First-principles data

Calculations on TlHgInBr6 [P312] with LDA yield a volume per atom of 32 Å³ per atom.

Calculations on monoclinic RhAsP [P2₁/c, #14] with MACE-MPA-0 (machine-learned potential) yield a volume per atom of 17 Å³ per atom.

Calculations on monoclinic Ti-Ta-Nb compound TiTa₂Nb₂ [C2/m, #12] with PBEsol yield a volume per atom of 17 Å³ per atom.

Calculations on tetragonal La-Pd-Ga-Al compound LaPdGa₂Al₄ [P4/mmm, #123] with r2SCAN yield a volume per atom of 19 Å³ per atom.

Calculations on rhombohedral La-Ir-Co compound La₆IrCo [R3̄, #148] with r2SCAN yield a volume per atom of 34 Å³ per atom.

With PBEsol, we obtain for monoclinic Au-In-Sn compound AuInSn [C2/m, #12] a volume per atom of 24 Å³ per atom.

Calculations on trigonal CsRbMgFeH₆ [P3m1, #156] with PET-OMat-S (machine-learned potential) yield a volume per atom of 16 Å³ per atom.

Calculations on orthorhombic ordered PbTe₀.₅Se₀.₅ [Pmmm, #47] with r2SCAN yield a volume per atom of 32 Å³ per atom.

Calculations on tetragonal ordered BaSi₀.₅Ge₀.₅N₂ [I4̄, #82] with LAK yield a volume per atom of 16 Å³ per atom.

Calculations on trigonal SrAg₂SeTe [P3m1, #156] with HSE06 yield a volume per atom of 27 Å³ per atom.

Calculations on orthorhombic barium strontium oxide Ba₂SrO₃ [Immm, #71] with LDA yield a volume per atom of 19 Å³ per atom.

Calculations on tetragonal copper cadmium indium sulfide CuCd₂InS₄ [I4̄2m, #121] with PBEsol yield a volume per atom of 23 Å³ per atom.

Calculations on orthorhombic Mn-Fe-Pt-Ni compound MnFePt₃Ni₃ [Pmmm, #47] with PBEsol yield a volume per atom of 13 Å³ per atom.

With MACE-MPA-0+D3(BJ) (machine-learned potential), we obtain for monoclinic calcium lanthanum indium sulfide Ca₂LaInS₄ [P2/m, #10] a volume per atom of 24 Å³ per atom.

With MACE-MPA-0 (machine-learned potential), we obtain for tetragonal Fe-Rh-Zn-Pb compound FeRh₄ZnPb₂ [P4/mmm, #123] a volume per atom of 16 Å³ per atom.

With MACE-MPA-0 (machine-learned potential), we obtain for ScFe5 [P6/mmm] a volume per atom of 14 Å³ per atom.

With r2SCAN, we obtain for tetragonal ordered GaP₀.₂As₀.₄Sb₀.₄ [I4̄m2, #119] a volume per atom of 25 Å³ per atom.

Calculations on monoclinic Sc₆GeTe₂S₃ [C2, #5] with r2SCAN yield a volume per atom of 21 Å³ per atom.

With r2SCAN, we obtain for monoclinic Pt-Mg compound Pt₂Mg₃ [C2/m, #12] a volume per atom of 18 Å³ per atom.

Calculations on monoclinic tantalum cobalt telluride TaCo₂Te₃ [P2₁/m, #11] with r2SCAN+rVV10 yield a volume per atom of 23 Å³ per atom.

Calculations on cubic ordered Cs₀.₅Rb₀.₅CaH₃ [Fm3̄m, #225] with HSEsol yield a volume per atom of 18 Å³ per atom.

Calculations on monoclinic magnesium aluminum gallium telluride MgAlGaTe₄ [C2, #5] with PBEsol yield a volume per atom of 32 Å³ per atom.

Calculations on monoclinic ScGeSbTe₄ [Cm, #8] with r2SCAN+rVV10 yield a volume per atom of 30 Å³ per atom.

With HSE06+D3, we obtain for monoclinic SnSSe [P2/m, #10] a volume per atom of 25 Å³ per atom.